First-principles data

crystal & symmetry & method & remark & lowest zone-centre optic mode frequency (negative when imaginary) [cm^-1] \\
\hline
KTlBiH & No. 156 & PET-OMat-S (machine-learned potential) & - & 65.29 \\
TaPt2Al5 & No. 139 & HSE06 & - & 92.70 \\
Hg3GeS2Se2 & No. 65 & PET-OMat-S (machine-learned potential) & - & -81.90 \\
Ti3NbC3 & Cmcm & MACE-MPA-0 (machine-learned potential) & - & 149.4 \\
CaLaMg & No. 107 & SevenNet-l3i5 (machine-learned potential) & - & 84.35 \\
CoPd7Si2 & No. 139 & MACE-MPA-0 (machine-learned potential) & - & 72.48 \\
Mg2ZrTiPt4Bi4 & No. 82 & SevenNet-l3i5 (machine-learned potential) & - & 48.20 \\
Mn4SiC2As & No. 187 & PBEsol & not the ground state & 95.02 \\